Calculated properties

We ran DFT-r2SCAN on the point defect V_Ag^{0} in AgZnAsS3 in Cc (under silver-rich conditions) and found that its defect formation energy without geometry optimisation is 1.31 eV.
When a neutral In vacancy in FeRh4CuIn2 in P4/mmm (site 1c at 0.5 0.5 0, In-rich) is calculated with DFT-r2SCAN (remark: ends as Rh on In's site beside a vacancy of Rh), the defect formation energy without geometry optimisation is 4.12 eV and the net moment change is 1.3 μ_B.
When the point defect V_La^{0} in La5Si2P2 in Cmce (under La-rich growth conditions, 4a site at x = 0, y = 0, z = 0) is calculated with r²SCAN+rVV10, the defect formation energy without geometry optimisation is 2.35 eV and the net moment change is -0.6 μ_B.
When the point defect V_Hg^{0} in HgCd7Te8 in F-43m (under mercury-rich conditions) is calculated with r²SCAN+rVV10, the defect formation energy without geometry optimisation is 2.35 eV and the net moment change is 0.0 μ_B.
When the point defect V_Pd^{0} in Mn7Pd9 in I4/mmm (2b site (0, 0, 0.5), under Pd-rich conditions) is calculated with DFT-r2SCAN, the defect formation energy without geometry optimisation is 1.61 eV and the net moment change is 0.5 μ_B.
When the point defect V_Ni^{0} in Ni15CuAl4 in P4/mmm (Wyckoff position 4i (0, 0.5, 0.1), Ni-rich limit) is calculated with DFT-r2SCAN, the defect formation energy without geometry optimisation is 1.64 eV and the net moment change is -0.6 μ_B.
When the point defect V_Se^{0} in Cu3Ga2(SeO3)6 in P2_1/c (4e site (0.11, 0.69, 0.19), under Se-rich conditions) is calculated with DFT-r2SCAN (remark: ends as another defect, in which one O atom has moved into the empty site), the defect formation energy without geometry optimisation is 7.60 eV and the net moment change is 0.0 μ_B.
We ran DFT-r2SCAN on the point defect V_Ir^{0} in Ba2Ir3O9 in I23 (under iridium-rich conditions) and found that its defect formation energy without geometry optimisation is 6.47 eV and its net moment change is 4.1 μ_B.
We ran r²SCAN+U on a neutral Ca vacancy in Ca2MnAlO5 in Ima2 (Ca-rich) and found that its defect formation energy without geometry optimisation is 8.52 eV and its net moment change is -2 μ_B.
We ran DFT-r2SCAN on the point defect V_B^{0} in γ-anhydrous borax (Wyckoff position 2i (0.27, 0.11, 0.72), B-rich limit) and found that its defect formation energy without geometry optimisation is 11.00 eV and its net moment change is 1 μ_B.
We ran DFT-r2SCAN on a neutral La vacancy in LaFe2AsN in Cmcm (La-rich) and found that its defect formation energy without geometry optimisation is 4.52 eV and its net moment change is 0.0 μ_B.
We ran DFT-r2SCAN on the point defect V_Ta^{0} in monoclinic Ta6S (8f (0.06, 0.34, 0.59), under tantalum-rich growth conditions) and found that its defect formation energy without geometry optimisation is 3.30 eV and its net moment change is 0.0 μ_B.
We ran DFT-r2SCAN on the point defect V_Mn^{0} in ZrMnP in Pnma (under manganese-rich conditions) and found that its defect formation energy without geometry optimisation is 1.32 eV and its net moment change is -2 μ_B.
We ran DFT-r2SCAN on the point defect V_O^{0} in cubic lanthana (under oxygen-rich conditions) and found that its defect formation energy without geometry optimisation is 7.51 eV and its net moment change is 1.9 μ_B.
When the point defect V_Bi^{0} in monoclinic Ba2BiTaO6 (under bismuth-rich conditions) is calculated with DFT-r2SCAN, the defect formation energy without geometry optimisation is 5.66 eV.
We ran DFT-r2SCAN on a neutral O vacancy in Bi2IrO6 in Pc (site 2a at 0.15 0.01 0.81, O-rich) and found that its defect formation energy without geometry optimisation is 2.39 eV and its net moment change is 0.0 μ_B.